Pd5CuBe3 [I4mm] by r2SCAN meta-GGA → bulk modulus B_0 182 GPa
CuAuSiTe3 [Cm] by r2SCAN meta-GGA → magnetic moment per atom 0.0 μ_B/atom
scheelite-type ZrGeO4 by r²SCAN+rVV10 → magnetic moment per atom 0.0 μ_B/atom
Fe2O2(SO4) [I4/mcm] by r²SCAN+U → crystallographic density D_x 3.25 g/cm^3, energy above the convex hull of competing phases 126 meV atom⁻¹